Calculated properties

Q: What does r2SCAN meta-GGA give for an O atom (neighbours Ga at 1.82 Å (which has 4 O), Ga at 1.92 Å (4 O), Zn at 2.08 Å (4 O), Zn at 2.30 Å (3 O); 2.85 Å from the defect) at interstitial H (charge -1; as H on metal; nearest metals Zn at 1.6 Å, Zn at 2.7 Å, Zn at 2.8 Å, Zn at 3.0 Å and Zn at 3.2 Å) in amorphous gallium zinc oxide with an atomic Ga:Zn ratio of 1:5 (remark: not checked against measurements; a learned potential made the glass; usually not the lowest form at this charge; includes a lasting rearrangement of the glass; without the cell's charged background, about 0.2 eV higher per unit of positive charge; with the core hole its sign may differ)?
A: The initial-state contribution to the O 1s binding energy shift from the average over O atoms in the defect-free film is 0.74 eV and the initial-state chemical shift of the O 1s XPS binding energy from the same atom's defect-free value is -0.39 eV.

Q: What does r2SCAN meta-GGA give for an O atom (bonded to 1 In, 1 Ga and 1 Zn; 2.68 Å from the defect) at an O vacancy (charge +2; the missing O was bonded to 1 In, 2 Ga and 1 Zn; nearest metals Ga at 2.1 Å, Ga at 2.2 Å, In at 2.5 Å, Zn at 2.8 Å and Ga at 3.7 Å) in low-density amorphous InGaZnO4 (5.53 g/cm³) (remark: not checked against measurements; a learned potential made the glass; without the cell's charged background, about 0.2 eV higher per unit of positive charge; with the core hole its sign may differ)?
A: The initial-state contribution to the O 1s binding energy shift from the average over O atoms in the defect-free film is -0.02 eV and the initial-state chemical shift of the O 1s XPS binding energy from the same atom's defect-free value is 0.10 eV.

Task: estimate the r2SCAN meta-GGA result for an O atom (neighbours Ga at 1.90 Å (which has 5 O), Ga at 1.91 Å (3 O), Zn at 1.95 Å (4 O); 2.38 Å from the defect) at an O vacancy holding one H (charge -1; as H on metal; the missing O was bonded to 2 Ga and 1 Zn; nearest metals Ga at 1.4 Å, Zn at 1.5 Å, Ga at 2.1 Å, Zn at 3.1 Å and Ga at 3.3 Å) in amorphous Ga-Zn oxide (Ga:Zn = 2:1) (remark: not checked against measurements; a learned potential made the glass; metals trap two of the electrons, and in HSE06 such forms are almost never as stable as charge +1; without the cell's charged background, about 0.2 eV higher per unit of positive charge; with the core hole its sign may differ).
Answer: initial-state contribution to the O 1s binding energy shift from the average over O atoms in the defect-free film -0.57 eV and initial-state chemical shift of the O 1s XPS binding energy from the same atom's defect-free value -0.69 eV

Task: estimate the r2SCAN meta-GGA result for an O atom (bonded to 4 Zn; 3.87 Å from the defect) at interstitial H (charge +1; as a hydroxyl; nearest metals Zn at 2.4 Å, Zn at 2.4 Å, Zn at 2.4 Å, Zn at 2.5 Å and Zn at 2.5 Å) in amorphous indium zinc oxide with an atomic In:Zn ratio of 1:5 (remark: not checked against measurements; a learned potential made the glass; without the cell's charged background, about 0.2 eV higher per unit of positive charge; with the core hole its sign may differ).
Answer: initial-state contribution to the O 1s binding energy shift from the average over O atoms in the defect-free film -0.09 eV and initial-state chemical shift of the O 1s XPS binding energy from the same atom's defect-free value 0.11 eV

Task: estimate the r2SCAN meta-GGA result for an O atom (bonded to 3 In and 1 Zn; 3.60 Å from the defect) at interstitial H (charge -1; as a hydroxyl; nearest metals Zn at 2.6 Å, In at 2.6 Å, Zn at 3.0 Å, In at 3.0 Å and In at 3.2 Å) in a-InGaZnO (In:Ga:Zn = 5:1:3) (remark: not checked against measurements; a learned potential made the glass; it may ionize in a larger cell; metals trap two of the electrons, and in HSE06 such forms are almost never as stable as charge +1; includes a lasting rearrangement of the glass; without the cell's charged background, about 0.2 eV higher per unit of positive charge; with the core hole its sign may differ).
Answer: initial-state contribution to the O 1s binding energy shift from the average over O atoms in the defect-free film -0.21 eV and initial-state chemical shift of the O 1s XPS binding energy from the same atom's defect-free value -0.15 eV

Task: estimate the r2SCAN meta-GGA result for an O atom (bonded to 2 In and 2 Ga; 3.68 Å from the defect) at an O vacancy holding one H (charge -1; as H on metal; the missing O was bonded to 3 In and 1 Zn; nearest metals In at 1.9 Å, In at 2.2 Å, In at 2.2 Å, In at 2.4 Å and Zn at 2.9 Å) in a-InGaZnO (In:Ga:Zn = 4:2:3) (remark: not checked against measurements; a learned potential made the glass; it may ionize in a larger cell; metals trap two of the electrons, and in HSE06 such forms are almost never as stable as charge +1; without the cell's charged background, about 0.2 eV higher per unit of positive charge; with the core hole its sign may differ).
Answer: initial-state contribution to the O 1s binding energy shift from the average over O atoms in the defect-free film 0.26 eV and initial-state chemical shift of the O 1s XPS binding energy from the same atom's defect-free value 0.07 eV

Q: What does r2SCAN meta-GGA give for an O atom (bonded to 4 In; 2.20 Å from the defect) at interstitial H (charge -1; as H on metal; nearest metals In at 1.8 Å, In at 2.2 Å, In at 2.5 Å, In at 3.0 Å and In at 3.1 Å) in amorphous indium gallium oxide with an atomic In:Ga ratio of 3:1 (remark: not checked against measurements; a learned potential made the glass; usually not the lowest form at this charge; without the cell's charged background, about 0.2 eV higher per unit of positive charge; with the core hole its sign may differ)?
A: The initial-state contribution to the O 1s binding energy shift from the average over O atoms in the defect-free film is -0.03 eV and the initial-state chemical shift of the O 1s XPS binding energy from the same atom's defect-free value is -0.14 eV.

Task: estimate the PBEsol on HSE06 geometries result for the model's only O atom bonded to two Si and one Ga in the amorphous SiO2 in a stack of amorphous SiO2 layer on beta-Ga2O3(-201) (remark: atoms' shifts narrowly missed their lab check; one small model of the interface; includes this model's interface dipole).
Answer: initial-state O 1s binding-energy shift (relative to the mean line inside the β-Ga2O3) 0.87 eV

Task: estimate the r2SCAN meta-GGA result for an O atom (bonded to 3 In and 1 Zn; 3.02 Å from the defect) at an O vacancy holding two H (charge +2; as one H on metal and a hydroxyl; the missing O was bonded to 2 In and 1 Ga; nearest metals Ga at 1.7 Å, In at 2.1 Å, Zn at 3.2 Å, In at 3.3 Å and Zn at 3.4 Å) in amorphous In-Ga-Zn oxide (In:Ga:Zn = 5:1:6) (remark: not checked against measurements; a learned potential made the glass; without the cell's charged background, about 0.2 eV higher per unit of positive charge; with the core hole its sign may differ).
Answer: initial-state contribution to the O 1s binding energy shift from the average over O atoms in the defect-free film 0.28 eV and initial-state chemical shift of the O 1s XPS binding energy from the same atom's defect-free value 0.04 eV

Q: What does r2SCAN meta-GGA give for an O atom (bonded to 1 In and 2 Ga; 3.71 Å from the defect) at an O vacancy (charge 0; the missing O was bonded to 1 In and 3 Ga; nearest metals Ga at 1.3 Å, In at 2.2 Å, Ga at 2.4 Å, Ga at 3.0 Å and In at 3.5 Å) in amorphous indium gallium oxide with an atomic In:Ga ratio of 1:5 (remark: not checked against measurements; a learned potential made the glass; with the core hole its sign may differ)?
A: The initial-state contribution to the O 1s binding energy shift from the average over O atoms in the defect-free film is 0.50 eV and the initial-state chemical shift of the O 1s XPS binding energy from the same atom's defect-free value is -0.13 eV.

Q: What does r2SCAN meta-GGA give for an O atom (bonded to 2 In and 2 Zn; 3.07 Å from the defect) at an O vacancy holding two H (charge 0; as two H on metals; the missing O was bonded to 1 In, 1 Ga and 2 Zn; nearest metals Zn at 1.9 Å, Ga at 1.9 Å, Zn at 2.2 Å, In at 2.8 Å and Ga at 3.4 Å) in a-InGaZnO (In:Ga:Zn = 3:1:2) (remark: not checked against measurements; a learned potential made the glass; with the core hole its sign may differ)?
A: The initial-state contribution to the O 1s binding energy shift from the average over O atoms in the defect-free film is -0.19 eV and the initial-state chemical shift of the O 1s XPS binding energy from the same atom's defect-free value is -0.09 eV.

Q: What does r2SCAN meta-GGA give for an O atom (bonded to 3 In; 3.83 Å from the defect) (the higher in shift of 2 such) at an O vacancy (charge +2; the missing O was bonded to 3 In; nearest metals In at 2.4 Å, In at 2.6 Å, In at 2.8 Å, In at 3.8 Å and In at 3.9 Å) in In2O3 (amorphous) (remark: not checked against measurements; a learned potential made the glass; without the cell's charged background, about 0.2 eV higher per unit of positive charge; with the core hole its sign may differ)?
A: The initial-state contribution to the O 1s binding energy shift from the average over O atoms in the defect-free film is -0.01 eV and the initial-state chemical shift of the O 1s XPS binding energy from the same atom's defect-free value is 0.00 eV.